Computed values

When Sn-O bond scission by aqueous HF<sub>2</sub>⁻ in Sn(OH)<sub>3</sub>-OSi(OH)<sub>3</sub> (a model cluster for Sn silicate) (plus 3 explicit H2O, etchant conc. 1 M, route beginning with attachment of the incoming group to the metal) is calculated with PBE0-D3(BJ)/SMD//B3LYP-D4 (remark: this method missed its lab check; the change with temperature is unreliable; the metal has fewer neighbors than in many solids, so may react far more easily than its film; the metal may hold too few waters; ωB97M-V's barriers on metals are below measured ones; forms with a further bridge, which can be much lower, were left out), the log10 of the Eyring rate per bond in s⁻¹ (80 °C, 1 mol/L of etchant) is 6.2.
When Si–O bond cleavage in Si(OSiH<sub>3</sub>)<sub>3</sub>-OH (a cluster model of SiO<sub>2</sub>) by H<sub>2</sub>PO<sub>4</sub>⁻ in aqueous solution (associative pathway, 3 additional explicit waters, etchant concentration 1 mol/L) is calculated with r²SCAN-D4/SMD//B3LYP-D4 (remark: this method missed its lab check; the change with temperature is unreliable), the log10 of the Eyring rate per bond in s⁻¹ (80 °C, 1 mol/L of etchant) is 4.2 and the log10 of the Eyring rate per bond in s⁻¹ (160 °C, 1 mol/L of etchant) is 3.9.
We ran PBE0-D3(BJ)/SMD//B3LYP-D4 on hydrolysis of the Si–N bond in the silicon nitride cluster model Si(OH)<sub>3</sub>-NH<sub>2</sub> by water in aqueous solution (neat H₂O, associative path, 4 added explicit H₂O) (remark: this method missed its lab check; the change with temperature is unreliable; ωB97M-V's Si-N barriers are far below those from measured etch rates) and found that its log10 of the Eyring rate per bond in s⁻¹ (80 °C, in pure water) is 4.1 and its log10 of the Eyring rate per bond in s⁻¹ (160 °C, in pure water) is 3.7.
We ran ωB97M-V/C-PCM//B3LYP-D4 on the aqueous cleavage of the Si-O bond of Si(OH)2F-OSiH3 (a cluster model of SiO2) by water (helped by HF) (3 further explicit waters, etchant at 1 mol/L, associative path) (remark: this method missed its lab check; the change with temperature is unreliable) and found that its log10 of the Eyring rate per bond in s⁻¹ (80 °C, 1 mol/L of etchant) is -0.6.
When the aqueous oxidation of the Ge-Si bond of GeH2(SiH3)-SiH3 (a cluster model of SiGe) by ClO⁻ (3 further explicit waters, etchant at 1 mol/L, one-step oxidation) is calculated with r²SCAN-D4/SMD//B3LYP-D4 (remark: this method missed its lab check; the change with temperature is unreliable; ωB97M-V's barriers for Ge and SiGe are far above those from measured etch rates), the log10 of the Eyring rate per bond in s⁻¹ (80 °C, 1 mol/L of etchant) is 6.9.
We ran r²SCAN-D4/SMD//B3LYP-D4 on the aqueous cleavage of the Al-O bond of AlF2(H2O)-OAl(OH)2(H2O) (a cluster model of Al2O3) by HF (3 further explicit waters, etchant at 1 mol/L, a path on which the metal first binds the new group) (remark: this method missed its lab check; the change with temperature is unreliable; the metal has fewer neighbors than in many solids, so may react far more easily than its film; the metal may hold too few waters; ωB97M-V's barriers on metals are below measured ones; forms with a further bridge, which can be much lower, were left out) and found that its log10 of the Eyring rate per bond in s⁻¹ (80 °C, 1 mol/L of etchant) is 8.8.
We ran r²SCAN-D4/SMD//B3LYP-D4 on the Si(OSiH<sub>3</sub>)<sub>2</sub>(GeH<sub>3</sub>)-GeH<sub>3</sub> + CH3C(O)OOH reaction in water (Si–Ge bond oxidation, cluster model of SiGe under native oxide) (3 additional explicit water molecules, 1 M etchant, stepwise oxidation) (remark: this method missed its lab check; the change with temperature is unreliable; ωB97M-V's barriers for Ge and SiGe are far above those from measured etch rates) and found that its log10 of the Eyring rate per bond in s⁻¹ (80 °C, 1 mol/L of etchant) is 2.9.
When the aqueous cleavage of the Si-O bond of Si(CH3)2-O in the ring Si(CH3)2O(SiH2O)2 (a cluster model of a low-k organosilicate) by acid hydrolysis with H3O⁺ (with 3 extra water molecules treated explicitly, 1 mol L⁻¹ etchant, direct pathway involving no adduct) is calculated with LC-ωPBE-D3(BJ)/SMD//B3LYP-D4 (remark: this method missed its lab check; the change with temperature is unreliable; probably too high, as the hydronium must stay beside the bond), the log10 of the Eyring rate per bond in s⁻¹ (80 °C, 1 mol/L of etchant) is -4.0 and the log10 of the Eyring rate per bond in s⁻¹ (160 °C, 1 mol/L of etchant) is -2.7.
We ran r²SCAN-D4/SMD//B3LYP-D4 on the breaking of the silicon-silicon bond in Si(SiH<sub>3</sub>)<sub>2</sub>(OH)-SiH<sub>3</sub> (a molecular model of silicon) by the HF<sub>2</sub>⁻ ion in water (associative pathway, 2 additional explicit waters, etchant concentration 1 mol/L) (remark: this method missed its lab check; the change with temperature is unreliable) and found that its log10 of the Eyring rate per bond in s⁻¹ (80 °C, 1 mol/L of etchant) is 0.1.
We ran DLPNO-CCSD(T)/CBS//B3LYP-D4 plus ωB97M-V/SMD solvation on hydrolytic cleavage of the indium–arsenic bond of the InAs model compound In(OH)<sub>2</sub>(H<sub>2</sub>O)-AsH<sub>2</sub> by H<sub>3</sub>O⁺ in aqueous acid (3 extra explicit H2O, [etchant] = 1 M, hydrolysis pathway) (remark: this method missed its lab check; the change with temperature is unreliable; the metal has fewer neighbors than in many solids, so may react far more easily than its film; the metal may hold too few waters; ωB97M-V's barriers on metals are below measured ones) and found that its log10 of the Eyring rate per bond in s⁻¹ (80 °C, 1 mol/L of etchant) is -3.5 and its log10 of the Eyring rate per bond in s⁻¹ (160 °C, 1 mol/L of etchant) is -0.5.
When the aqueous oxidation of the Ge-Si bond of GeH(SiH3)2-SiH3 (a cluster model of SiGe) by H2O2 (3 further explicit waters, etchant at 1 mol/L, one-step oxidation) is calculated with LC-ωPBE-D3(BJ)/SMD//B3LYP-D4 (remark: this method missed its lab check; the change with temperature is unreliable; ωB97M-V's barriers for Ge and SiGe are far above those from measured etch rates), the log10 of the Eyring rate per bond in s⁻¹ (80 °C, 1 mol/L of etchant) is -10.7.
We ran r²SCAN-D4/SMD//B3LYP-D4 on the aqueous cleavage of the Si-O bond of SiF3-OSi(NH2)3 (a cluster model of silicon oxynitride) by OH⁻ (3 further explicit waters, etchant at 1 mol/L, associative path) (remark: this method missed its lab check; the change with temperature is unreliable) and found that its log10 of the Eyring rate per bond in s⁻¹ (80 °C, 1 mol/L of etchant) is 5.0.